r2SCAN+rVV10 run on substitutional Al on the S site in freestanding 2H-WS2 monolayer (remark: not checked against measurements) finished: formation energy when neutral (from fcc Al and α-S) = 4.24 eV
HSE06 at r2SCAN's lattice run on bixbyite indium sesquioxide, complex formed by Si replacing In and N replacing O, charge +3, C1 symmetry, local vibrational mode: the highest of 6, mainly a stretch of O-N (remark: its lab check passed, but had no case like this) finished: wave number within the harmonic approximation = 1156 cm^-1
r2SCAN molecular dynamics run on surface obtained by adding 4.6 Br atoms per nm² to bare Cu(111), recoil ejection of Br from the surface, Br recoil perpendicular to and away from the surface, site 0.01 Å below the outermost atom, 3 Br–Cu surface bonds, cell area 0.66 nm², 0 K (remark: this method missed its lab check on differences between elements' cohesive energies; from the kinematics of one elastic head-on hit from behind, so not a sputtering threshold) finished: lowest helium-ion bombardment energy capable of producing the threshold recoil = 19.0 eV, lowest neon-ion bombardment energy capable of producing the threshold recoil = 5.36 eV, lowest argon-ion bombardment energy capable of producing the threshold recoil = 3.88 eV, lowest krypton-ion bombardment energy capable of producing the threshold recoil = 3.45 eV, lowest xenon-ion bombardment energy capable of producing the threshold recoil = 3.67 eV, electron beam energy at the knock-on threshold = 113 keV
r2SCAN+rVV10 run on Be-doped wurtzite ZnO with Be on 8.33% of cation sites, (0001) growth plane, -2% biaxial strain, disorder represented by a single quasi-random Zn44Be4O48 supercell finished: effective coordination number (ECN) of Zn = 4.0, mean bond distance of Zn to its bonded neighbours = 1.951 Å, effective coordination number (ECN) of Be = 4.0, mean bond distance of Be to its bonded neighbours = 1.674 Å, effective coordination number (ECN) of O = 3.8, mean bond distance of O to its bonded neighbours = 1.908 Å